First-principles data

Formula	Space group	System	Theory	Remark	⁷³Ge quadrupolar coupling constant [MHz]	Voronoi spin population of the atom [electrons]
rutile GeO2	P42/mnm	As on Ge's site next to F on O's site, charge +1, spin 1/2, about Cs symmetry, nucleus: Ge with 6 O at 1.84 to 1.93 Å, 2.84 Å from the atom with the most spin	DD-PBE0 on HSE06 geometries	this charge is never the stable one	20.6	0.005